F4 Li1 Ni1 [P2] / r2SCAN+U / density 3.78 g cm⁻³ / energy relative to competing phases 59 meV atom⁻¹
LiMnN [P4/nmm] / r²SCAN / density 4.13 g cm⁻³ / energy relative to competing phases 51 meV atom⁻¹ / crystal binding energy relative to isolated atoms 3.74 eV/atom